First-principles data

monoclinic ZrBr2Cl2 in P2 was studied in MACE-MPA-0+D3(BJ) (machine-learned potential), where its volume per atom equals 30.4 Å3/atom.
spinel Zn2SnO4 was studied in r2SCAN, where its length of lattice vector a equals 8.639 angstrom. Experimentally, it has a = 8.65 Å (H1_1 (spinel type), diffraction).
Within PBEsol, gallium on the germanium site in rhombohedral Pd4Al3Ge in R3 (1 out of 4) is found to have a length of lattice vector a of 6.891 angstrom, a unit-cell edge length c of 8.402 angstrom, an average nearest-neighbor distance at the 7-coordinate dopant site of 2.615 angstrom and a relative variation of the volume per atom of -0.267 %.
a trigonal MgCdZnO3(11-20) slab in P3m1 (6.2 Å thick) was studied in MACE-MPA-0 (machine-learned potential), where its surface energy equals 1.24 J m⁻².